Simulation summary

Crystal	Symmetry	Functional	Magnetic moment [μB per atom]
La2RuAlO6	I4/m	BLYP	0.10